| Crystal | Symmetry | Method | Remark | Largest local moment [Bohr magnetons] | Magnetisation μ0M [T] | Spin polarization ratio at the Fermi energy (absolute value) [%] | Energy gain of the FM state over the most stable alternative spin configuration [meV per magnetic atom] |
|---|---|---|---|---|---|---|---|
| NaCaIr2O6 | Pmmn, orthorhombic | r²SCAN | the magnetic order is undecided | 0.49 | 0.25 | 28 | 0.0 |